CoNi$_{3}$Si$_{8}$ (Pm-3m), neutral Si vacancy (VSi), calculated in a cell of 24 atoms by GGA-PBEsol => average nearest-neighbor outward relaxation at the defect site 0.034 angstrom, maximum atomic displacement in the host lattice 0.082 angstrom
InGaO$_{2}$, two-dimensional crystal by GGA-PBE (remark: doubtful) => CBM depth below vacuum 6.56 eV
1T-SnSSe, As substituting for S (AsS), 1/9 substitution by r2SCAN+D3(BJ) => substitution energy E$_{sub}$ 1.94 eV
La$_{2}$Ni$_{2}$Pd$_{2}$Zn$_{3}$Ge$_{3}$ (P-3m1) by PET-OMat-S (machine-learned potential) => incompressibility 93 GPa